Calculated properties

Compound & Symmetry & Case & Functional & Remark & Result \\
\hline
HfS2, P-3m1 phase, with 2.08% of Hf replaced by Nb (3.1 × 10^20 cm^-3) & - & bulk layered crystal, periodic array of neutral dopants, at the undoped r2SCAN+rVV10 lattice, site symmetry 2/m, no spin-orbit coupling & LAK on r²SCAN+rVV10 geometries & not checked against measurements; another form is close in energy, and other methods may prefer it & share of the conduction band edge on Nb 9.7 %; spin splitting of the conduction band edge (minority minus majority) -0.095 eV \\
HfO2/SiO2/strained-Si0.5Ge0.5(001) stack (Si in-plane lattice parameter) & - & O atom (bonded to 2 Si at 1.65 to 1.66 Å with an angle of 142°; 2.1 Å from the defect's centre; 0.1 Å into the Si0.5Ge0.5 from the Si0.5Ge0.5/SiO2 interface at the channel's upper face) at a Si dangling bond (backed by one Ge, one O and one Si) with added F (charge 0; 0.2 Å into the Si0.5Ge0.5 from the Si0.5Ge0.5/SiO2 interface at the channel's upper face) in a stack & PBEsol ΔSCF on HSE06 geometries & atoms' shifts narrowly missed their lab check; one small model of the interface; the alloy is an ordered stand-in; includes this model's interface dipole & core-level O 1s binding-energy shift (relative to the mean line inside the amorphous SiO2 on the channel's upper face without the defect) -0.85 eV; initial-state part of the O 1s shift (relative to the mean line inside the amorphous SiO2 on the channel's upper face without the defect) 0.26 eV; final-state (screening) part of the O 1s shift (relative to the mean line inside the amorphous SiO2 on the channel's upper face without the defect) -1.11 eV \\
pristine W(110) & - & Si atom (in C8H21N2Si; bonded to 2 H and 2 N, and to 2 W of the surface) of reacted SiH2(NEt2)2 (split into C8H21N2Si (on W) and H (on W)), θ = 0.67 nm⁻² & r²SCAN ΔSCF on r²SCAN+rVV10 geometries & not checked against measurements; other products may be lower & core-level Si 2p3/2 binding-energy shift (relative to Si bonded to 2 H and 2 N in gaseous SiH2(NEt2)2, after adding the adsorbate-free surface's work function) -0.52 eV; initial-state part of the Si 2p3/2 shift (relative to Si bonded to 2 H and 2 N in gaseous SiH2(NEt2)2, after adding the adsorbate-free surface's work function) 2.22 eV; final-state (screening) part of the Si 2p3/2 shift (relative to Si bonded to 2 H and 2 N in gaseous SiH2(NEt2)2, after adding the adsorbate-free surface's work function) -2.74 eV \\
amorphous SiC:H with a hydrogen content of 42 at.% (simulation cell Si40C44H60) & - & reaction Si-H + CH3OH → Si-OCH3 + H2 of one molecule with one Si-H bond, at one 1.48 Å bond picked as typical, with the attacked Si bonded to 1 H and 3 C, and the leaving H to 1 Si, with the molecule beside it, before it reacts & r²SCAN+rVV10 & the glass is a bond-switching model & distance from the attacked Si to the leaving H 1.47 Å; distance from the attacked Si to the molecule's O 3.04 Å; distance from the molecule's O to the transferred H 0.97 Å; distance from the leaving H to the transferred H 2.75 Å \\
the reaction Co(Me-amd)2* → Co(CH3NC(CH3)NCH2)(Me-amd)* + H* on Co/Si-terminated CoSi(100) precovered with 20.5 Co per nm² & - & 1.56 nm² cell, Me-amd: N,N'-dimethylacetamidinate & RPBE//rev-vdW-DF2 & may include the slab's own magnetism & activation barrier from the adsorbed reactant 1.07 eV; energy of the transition state relative to the gas-phase reactant -1.60 eV \\
α-quartz SiO2 & P3221, trigonal & pair made of Zr replacing Si and S replacing O, ground-state configuration in each charge state & hybrid DFT (HSE06) & the supercell may bias an open shell's anisotropy; not checked against measurements & change in formation energy at a hydrostatic volume change of -1.5% (charge +1, Fermi level at the valence band top) 76 meV; change in formation energy at a hydrostatic volume change of +1.5% (charge +1, Fermi level at the valence band top) -62 meV; change in formation energy at -2% biaxial strain in the (001) plane (charge +1, Fermi level at the valence band top) 200 meV; change in formation energy at +2% biaxial strain in the (001) plane (charge +1, Fermi level at the valence band top) -112 meV; change in formation energy at -1% strain under uniaxial stress along [100] in the most favourable orientation (charge +1, Fermi level at the valence band top) -40 meV; change in formation energy at +1% strain under uniaxial stress along [100] in the most favourable orientation (charge +1, Fermi level at the valence band top) -74 meV \\
amorphous InZnO_x (In/Zn = 2/1) & - & O atom (of those within 4 Å) whose 1s level changes most at an O vacancy (charge +2) & r²SCAN with half a core hole & such values missed their lab check; a learned potential made the glass; some sites aren't minima in HSE06; some sites include a lasting rearrangement of the glass & scatter (1σ) of the shift of the centroid of the O K-edge absorption (over 35 sites) 0.24 eV; shift of the centroid of the O K-edge absorption (relative to the same atom without the defect, mean over the 4 sites where it's bonded to 2 In and 1 Zn) -0.31 eV; shift of the centroid of the O K-edge absorption (relative to the same atom without the defect, mean over the 3 sites where it's bonded to 2 In and 2 Zn) 0.05 eV; shift of the centroid of the O K-edge absorption (relative to the same atom without the defect, mean over the 4 sites where it's bonded to 3 In) -0.02 eV; shift of the centroid of the O K-edge absorption (relative to the same atom without the defect, mean over the 9 sites where it's bonded to 3 In and 1 Zn) -0.11 eV; shift of the centroid of the O K-edge absorption (relative to the same atom without the defect, mean over the 12 sites where it's bonded to 4 In) -0.33 eV \\
polar orthorhombic HfO2 & Pca21, orthorhombic & pair made of Y replacing Hf and Sr replacing Hf, ground-state configuration in each charge state & hybrid DFT (HSE06) & not checked against measurements & lowest principal value of the elastic dipole (positive if it expands the crystal) (charge -1, Fermi level at the valence band top) 23.1 eV; middle principal value of the elastic dipole (positive if it expands the crystal) (charge -1, Fermi level at the valence band top) 27.9 eV; highest principal value of the elastic dipole (positive if it expands the crystal) (charge -1, Fermi level at the valence band top) 33.7 eV \\
the reaction AlH2(acac)* → AlH(acac)* + H* on Al/Cu-terminated η2-CuAl(001) (axes b < c < a) & - & acac: acetylacetonate & rev-vdW-DF2 & - & Al-H distance in the transition state (breaking bond) 3.55 Å; magnitude of the transition state's imaginary frequency (rigid slab) 502 cm-1; net Bader charge on the adsorbate in the transition state -1.82 e; zero-point correction to the forward barrier -0.06 eV \\
substitutional nitrogen on the carbon site in the vicinity of the polar-face 4H-SiC/SiO2 interface & - & site bound to 4 Si in 4H-SiC, 1.5 Å from interface 1, where its (0001) silicon face meets SiO2 & hybrid DFT (HSE06) & one site in one model; this method missed its lab check & isotropic Si-29 hyperfine coupling of the atom with the most spin (charge state 0) -1064.1 MHz \\
Co & Fm-3m, cubic & Mn_Co-O_i pair, supercell of 108 sites, pair distance 1.84 Å, 3 shared host neighbours, O with 3 neighbouring Co & DFT (r2SCAN) & - & change in the relaxation volume on pairing 1.0 Å³; largest displacement of a host atom 0.35 Å; Bader charge of Mn 0.70 e; shortest Mn-Co distance 2.50 Å; displacement of Mn off the lattice site 0.04 Å; Bader charge of O -1.07 e \\
amorphous GaZnO_x (Ga/Zn = 2/1) & - & O atom (neighbours Ga at 1.84 Å (which has 4 O), Ga at 1.88 Å (4 O), Ga at 1.92 Å (5 O); 1.85 Å from the defect) at an O vacancy (charge +2; the missing O was bonded to 2 Ga and 1 Zn; nearest metals Ga at 1.9 Å, Ga at 2.2 Å, Zn at 2.5 Å, Ga at 3.4 Å and Ga at 3.5 Å) & r²SCAN with half a core hole & such values missed their lab check; a learned potential made the glass & shift of the onset of the O K-edge absorption (relative to the same atom without the defect) 0.37 eV; shift of the centroid of the O K-edge absorption (relative to the same atom without the defect) -0.06 eV \\
Pt & Fm-3m & free-standing 1.13 nm thick (111) film, 5 atomic layers, with 7.5 F atoms/nm² adsorbed in an ordered layer on the top face, 300 K, current along [10-1] & RPBE on rescaled PBEsol geometries & not checked against measurements & ballistic conductance per width 21.3 G₀/nm; ballistic conductance per cross-sectional area 1.43 ×10¹⁵ S/m²; ratio to the bulk's ballistic conductance per area 0.711; ratio to the bulk's conductivity (at the same constant relaxation time) 0.449; ratio to the clean film's ballistic conductance (along the same crystal direction) 0.772 \\
an In vacancy with added 2 H near the interface of amorphous HfO2 on amorphous In2O3 & - & 3.0 Å into the amorphous In2O3 from interface 1 & DFT (r2SCAN) & one site in one model; one charge is only metastable; the glass itself may hold the carrier; includes a wider rearrangement of the stack; the same calculation in HSE06 missed its lab check & transition level above valence band of amorphous In2O3 (+2/+1) -0.60 eV; transition level above valence band of amorphous In2O3 (+1/0) 1.67 eV \\
Ta(CH3O)4N* → Ta(CH3O)4* + N* on ε-TaN(10-11) (N-terminated) & - & - & harmonic transition-state theory on optB88-vdW//rev-vdW-DF2 & the same calculation in rev-vdW-DF2 missed its lab check on barriers; the saddle has no imaginary mode on a rigid slab; the barrier may be too low, as DFT didn't follow the whole path & log10 of the forward rate constant in s⁻¹ (200 °C) 5.2; log10 of the forward rate constant in s⁻¹ (300 °C) 6.5; log10 of the forward rate constant in s⁻¹ (400 °C) 7.5; log10 of the backward rate constant in s⁻¹ (300 °C, per site at unit coverages) 5.1 \\
amorphous InGaO_x (In/Ga = 1/5) & - & In atom (bonded to 5 O; 2.59 Å from the defect) at an O vacancy holding one H (charge +1; as H on metal; the missing O was bonded to 1 In and 2 Ga; nearest metals Ga at 1.7 Å, Ga at 1.8 Å, In at 2.6 Å, Ga at 3.3 Å and In at 3.7 Å) & DFT (r2SCAN) & not checked against measurements; a learned potential made the glass; without the cell's charged background, about 0.2 eV higher per unit of positive charge; with the core hole its sign may differ & initial-state In 1s binding-energy shift (relative to its element's mean in the defect-free film) 0.59 eV; initial-state In 1s binding-energy shift (relative to the same atom without the defect) 0.36 eV \\
h-BN & - & pair made of C replacing N and a B antisite on the N site, at the measured lattice, charge 0, spin 1/2, about C1 symmetry, nucleus: B with 1 N at 1.38 Å, 1 C at 1.50 Å and 1 B at 1.59 Å, 1.59 Å from the atom with the most spin & PBEsol on HSE06 geometries & - & isotropic ¹¹B hyperfine coupling a 12.7 MHz; axial ¹¹B hyperfine coupling b (A∥ = a + 2b) 8.00 MHz; quadrupole coupling eQVzz/h of ¹¹B -3.04 MHz; net spin on the atom (in its Voronoi cell) 0.097 electrons \\
InGaZnO4 quenched into the amorphous state at 3 K ps⁻¹ & - & O atom (neighbours Ga at 2.00 Å (which has 5 O), Zn at 2.10 Å (4 O), In at 2.14 Å (5 O), In at 2.43 Å (6 O); 1.91 Å from the defect) at an O vacancy (charge +2; the missing O was bonded to 2 In and 2 Ga; nearest metals Ga at 2.0 Å, Ga at 2.3 Å, In at 2.5 Å, In at 2.5 Å and Ga at 3.0 Å), 1 eV broadening, energies calibrated against the measured ZnO peak & r²SCAN with a full core hole & not checked against measurements; a learned potential made the glass & peak cross-section of the O K-edge absorption (1st of 2 peaks) 1.24 Mb; peak cross-section of the O K-edge absorption (2nd of 2 peaks) 0.55 Mb \\
InAl3As4 & P-43m, cubic & F replacing As, chemically ordered alloy & DD-RSH-CAM & a charge may not be stable; a further charge may be stable & lowest stable charge -2 e \\
single W atom on freestanding 1H-MoS2 monolayer with two adjacent S column vacancies (four S atoms missing) & - & - & r²SCAN+rVV10 & not checked against measurements; leaving the opening costs more; at its deepest site the atom has taken the place of one Mo, which it pushed off & barrier to pass through the sheet from its deepest site 2.09 eV \\
C2H4 adsorbed on Rh(100) & - & - & RPBE//rev-vdW-DF2 & the same calculation in rev-vdW-DF2 missed its lab check on binding energies & harmonic free energy of adsorption at 10 Pa (200 °C) 0.50 eV; harmonic free energy of adsorption at 10 Pa (300 °C) 0.74 eV; harmonic free energy of adsorption at 10 Pa (400 °C) 0.97 eV \\
single Au adatom on bare CoSi2(111), ending in a Si-Co-Si trilayer & - & - & transition-state theory on r²SCAN+rVV10 & this method missed its lab check on barriers; a lower route may have been missed & rate per path of hopping in the easiest direction (25 °C) 3400 s⁻¹; rate per path of hopping in the easiest direction (100 °C) 270000 s⁻¹; rate per path of hopping in the easiest direction (250 °C) 4.1e+07 s⁻¹; rate per path of hopping in the easiest direction (400 °C) 6.7e+08 s⁻¹ \\
the gas-phase dissociative ionization e⁻ + SeMePh → SePh⁺ + CH3 + 2 e⁻ & - & - & r²SCAN-D4//ωB97X-D3(BJ) & not checked against measurements & thermochemical threshold energy at 0 K 10.42 eV \\
MeCp adsorbed on Ir(100) & - & - & rev-vdW-DF2 & - & net Bader charge on the adsorbate -0.11 e; work function change on adsorption (one adsorbate per 1.19 nm²) -0.97 eV; highest harmonic wavenumber of the adsorbate 3103 cm-1 \\
amorphous phase of In-Ga-Zn-O with 3:1:1 cation stoichiometry & - & O atom (bonded to 4 In; 3.37 Å from the defect) at interstitial H (charge -1; as a hydroxyl; nearest metals In at 2.7 Å, In at 2.7 Å, In at 2.7 Å, In at 2.8 Å and Ga at 3.1 Å) & LAK on r²SCAN geometries & such values missed their lab check; a learned potential made the glass; metals trap two of the electrons, and in HSE06 such forms are almost never as stable as charge +1; includes a lasting rearrangement of the glass & quadrupole coupling C_Q of ¹⁷O -2.98 MHz \\
gas-phase dissociation InMe2(iPr-amd) → InMe(iPr-amd) + CH3 & - & iPr-amd: N,N'-diisopropylacetamidinato & PBE0-D3(BJ)//ωB97X-D3(BJ) & not checked against measurements & bond dissociation energy at 0 K 2.71 eV \\
substitutional Ta at the Al site 2.1 Å below the Al/Ru-terminated RuAl(110) surface & - & - & RPBE on rescaled rev-vdW-DF2 geometries & the same calculation in rev-vdW-DF2 missed its lab check on pure metals & substitution energy (Ta taken from solid Ta, Al returned to solid Al) -0.52 eV; segregation energy (from the like site 4.2 Å deep, negative if this site is favored) -0.05 eV \\
monoclinic ZrO2(-111) hydroxylated to 4.5 bridging OH/nm² & - & reaction O-H* + Zr(MeCp)2Me(OMe) → O-Zr(MeCp)2Me* + MeOH (first ligand exchange), simulation box cross-sectional area: 1.33 nm2 & HSE06-D3(BJ)//r²SCAN+rVV10 & - & lowest unoccupied level of the slab (after the step, with any gaseous product gone, relative to vacuum) -1.48 eV \\
pristine Mo(110) & - & surface Mo atom (bonded to 10 Mo, and to N and Mo of the adsorbate; 0.1 Å above the adsorbate-free surface's top heavy atom; one of 2 alike) beside intact adsorbed Mo(NtBu)2(NMe2)2, θ = 0.65 nm⁻² & PBEsol ΔSCF on r²SCAN+rVV10 geometries & its lab check passed, but had no case like this; at best metastable, as a reacted form is lower & core-level Mo 3d5/2 binding energy (from the Fermi level, calibrated to one measured line) 227.76 eV; core-level Mo 3d5/2 binding-energy shift (relative to the substrate's own line) -0.14 eV \\
hexagonal La2O3 & - & Mn replacing La, charge +1, spin 3/2, about Cs symmetry, nucleus: La with 7 O at 2.36 to 2.70 Å, 3.95 Å from the atom with the most spin, mean of 2 alike & DD-PBE0 on HSE06 geometries & hardly checked against measurements for such a metal; this charge is never the stable one; the isotropic part lacks core polarization & isotropic ¹³⁹La hyperfine coupling a -0.45 MHz; axial ¹³⁹La hyperfine coupling b (A∥ = a + 2b) -0.43 MHz \\
an O vacancy with added N near the interface of amorphous HfO2 on amorphous SiO2 (model 2) & - & 0.3 Å into the amorphous HfO2 from interface 1 & HISS & one site in one model; not checked against measurements & binding energy (positive if bound) relative to a free N atom (charge +1 before and after) 5.06 eV; binding energy (positive if bound) relative to a free N atom (charge 0 before and after) 5.56 eV; binding energy (positive if bound) relative to a free N atom (Fermi level at the CBM of amorphous HfO2) 8.71 eV \\
zinc-blende GaAs & F-43m & Ta on Ga's site, charge 0, spin 1, about Td symmetry & r²SCAN on HSE06 geometries & - & net spin on all the As atoms 0.23 electrons; net spin on all the Ga atoms 0.31 electrons; net spin on all the Ta atoms 1.46 electrons \\